cubic GaAs, V_Ga-O_As associate, charge -1, spin 1/2, about Cs symmetry, nucleus: As with 4 Ga at 2.45 to 2.47 Å, 4.16 Å from the atom with the most spin, mean of 2 alike, the lower in isotropic coupling's size of 2 such by r2SCAN on HSE06 geometries (remark: the isotropic part lacks core polarization; in a test radical the isotropic part was over 25% off the all-electron value) → ⁷⁵As isotropic hyperfine coupling constant a_iso 9.71 MHz, axial component T of the As-75 hyperfine tensor (A∥ = a_iso + 2T) 8.76 MHz